First-principles data

crystal, space group, case, experiment, theory, remark, computed band gap [eV]
Ag4In4Se5S3, P1, -2% (001) biaxial strain, -, DFT-r2SCAN, -, 0.72
Al2B2N3As, Imm2, -, -, DFT-HSE06, -, 2.05
Ge6SnSi3C6, Pm, +2% biaxial (001) strain at constant perpendicular cell length, -, rSCAN, -, 0.40
SrCaPd2Cd4Si2, C2, -, -, optB88-vdW, -, 0.00
CdAl4Sb4O, R3m, -, -, DFT-PBEsol, -, 0.00
Pb2ZnMoO6, I4/m, -, -, DFT-r2SCAN, -, 1.89
C26H12F6N2S4, P-1, -, -, r²SCANh, -, 1.98
ordered NbS1.5Te0.5, -, ultrathin sheet, -, r²SCAN+rVV10, -, 0.00
lutetium nickel germanide LuNi2Ge2, I4/mmm, at the lattice parameters of UNi2Ge2, -, DFT-HSE06, -, 0.00
calcium nitride, C2/m, -, "Ca3N2 (α, anti-bixbyite, Ia-3): band gap = 1.55 eV", DFT (LDA), -, 1.44
Hf2CrIr2CuGa2, P-4m2, -, -, PBEsol+DMFT, -, 0.00
cerium cobalt nickel arsenide CeCoNiAs2, P4/nmm, -, -, rMS-RPBEl, -, 0.00
Sr3SiS, Pm-3m, -, -, DFT-HSE06, -, 0.44
C6H2B2Cl2S4, P-1, -, -, RS-DDH, -, 5.15
TiNbC, P-3m1, P-3m1 order with 12% unlike pairs, -, HISS, -, 0.00
C18H4Cl4As4S4, P-1, -3% uniaxial strain along [001], -, HSE12s+SOC, -, 1.40
Pd-Cu-Au-In compound Pd8CuAuIn6, I4/mmm, uniaxial strain ∥ [100]: -1%, -, DFT-PBEsol, -, 0.00
Mo3RuCN, Imm2, uniaxial strain ∥ [100]: -0.5%, -, DFT-PBEsol, -, 0.00
Mn-Fe-Pt-Co compound Mn4FePtCo4, P4mm, -, -, DFT-HSE06, doubtful: the cell isn't fully relaxed, 0.00
BaCaRuInO6, F-43m, -, -, DFT-HSE06, not the ground state, 2.39
Tl2MnFCl3, Immm, -, -, PBEsol+DMFT, not the ground state, 3.35
Ca4Ir2RhPtN4, Fmmm, -, -, DFT-PBEsol, -, 0.00
Cd3Hg3S2Se4, P3m1, -, -, DFT (LDA), -, 0.00
Fe5Al3, Im-3m, "+2% biaxial strain in the (001) plane, other dimensions held", -, HSEsol, -, 0.00